LAK predicts that O-site C in TiN(111)/o-phase Hf0.5Zr0.5O2/TiN(111) (1.4 Å from the terminating plane of the electrode at interface 1, local bonding 3 Ti + 1 Zr, density per area 6.3×10¹³ cm⁻²) (remark: one site in one model; the defect moves or rebonds away from this site) has an electrons donated by the defect to the electrode (Bader) of -0.41 and a net Bader charge of the C atom of -2.15 e.
PBEsol gives H-for-O substitution in the TaN(001)/a-HfO2/TaN(001) stack (1.7 Å from the terminating plane of the electrode at interface 1, local bonding 3 Hf + 1 Ta, density per area 8.0×10¹³ cm⁻²) (remark: one site in one model) an electrons donated by the defect to the electrode (Bader) of 0.47 and a net Bader charge of the H atom of -0.59 e.
PBEsol predicts that N on O's site in a stack of amorphous SiO2 between TiN(001) electrodes with 1.7 more O per nm² (1.9 Å from the electrode's outer plane at interface 1, at a site bonded to 2 Si + 1 Ti, 8.6×10¹³ per cm²) (remark: one site in one model) has an electrons donated by the defect to the electrode (Bader) of -0.41 and a net Bader charge of the N atom of -2.12 e.
r²SCAN predicts that N on O's site in a stack of monoclinic HfO2(010) between TiN(001) electrodes with 7.5 more O per nm² (1.5 Å from the electrode's outer plane at interface 1, at a site bonded to 1 Hf + 1 Ti, 9.4×10¹³ per cm²) (remark: one site in one model) has an electrons donated by the defect to the electrode (Bader) of -0.42, a nearest-neighbor distance of the N atom, to Ti of 1.78 angstrom and a net Bader charge of the N atom of -1.43 e.
PBEsol gives Nb on Si's site in a stack of amorphous SiO2 between Mo(110) electrodes with 1.8 more O per nm² (2.6 Å from the electrode's outer plane at interface 1, at a site bonded to 4 O, 8.9×10¹³ per cm²) (remark: one site in one model) an electrons donated by the defect to the electrode (Bader) of -0.23 and a net Bader charge of the Nb atom of 1.99 e.
LAK gives F_O in the Ru(0001)/a-SiO2/Ru(0001) stack with 1.1 excess O per nm² (2.4 Å from the terminating plane of the electrode at interface 1, local bonding 1 Ru + 1 Si, density per area 10.5×10¹³ cm⁻²) (remark: one site in one model) an electrons donated by the defect to the electrode (Bader) of 0.48 and a net Bader charge of the F atom of -0.89 e.
PBEsol predicts that an O vacancy in an O-enriched stack of amorphous HfO2 between W(110) electrodes, 6.2 extra O per nm² (1.5 Å from the terminating plane of the electrode at interface 1, local bonding 1 Hf + 2 W, density per area 8.8×10¹³ cm⁻²) (remark: one site in one model) has an electrons donated by the defect to the electrode (Bader) of 0.88.
r²SCAN predicts that an O vacancy in a stack of orthorhombic Hf0.5Zr0.5O2 between W(001) electrodes with 6.0 more O per nm² (2.1 Å from the terminating plane of the electrode at interface 1, local bonding 1 W + 2 Zr, density per area 7.5×10¹³ cm⁻²) (remark: one site in one model) has an electrons donated by the defect to the electrode (Bader) of 0.90 and a shortest distance d(Zr–W) across the vacancy site of 3.77 angstrom.
HSE06 predicts that La substituting for Al in amorphous Al2O3 sandwiched between Mo(110) electrodes (2.7 Å off the electrode's outermost plane at interface 1, site: 4 O, 8.9×10¹³ per cm²) (remark: one site in one model) has an electrons donated by the defect to the electrode (Bader) of -0.09 and a net Bader charge of the La atom of 2.06 e.